cubic NiPdSi (F-43m, cubic), (1 1 0) surface, 9.8 Å thin film
functional: GGA-PBEsol
computed band gap: 0.00 eV

BaCl2, thin film exposing the (001) face, approx. thickness 9 Å, Br instead of the outermost Cl
functional: GGA-PBEsol
computed band gap: 5.06 eV